First-principles data

trigonal FrK2Br3 [P-3m1, no. 164] was studied in r²SCAN+rVV10, where its formation energy equals -1.96 eV/atom. BiCoPa2O8 [I-4] was studied in r²SCAN+U, where its energy above hull equals 98 meV/atom, its density equals 9.09 g/cm³ and its formation energy with spin-orbit coupling equals -2.752 eV/atom. Within r²SCAN+U shifted to the HSE06 gap, monoclinic RbMnHP3O10 [C2, no. 5] is found to have a refractive index at 589 nm (nearly perpendicular to the bc plane) of 1.55, a refractive index at 589 nm (along b) of 1.65 and a refractive index at 589 nm (at 7° from c) of 1.67. trigonal Tl3AgMn2Cl8 [P-3m1, no. 164] was studied in r²SCAN+U+rVV10 shifted to the HSE06 gap, where its refractive index at long wavelengths equals 1.90, its electronic permittivity equals 3.60, its refractive index at 589 nm equals 1.94, its birefringence at long wavelengths equals 0.105, its birefringence at 589 nm equals 0.117 and its Abbe number equals 27.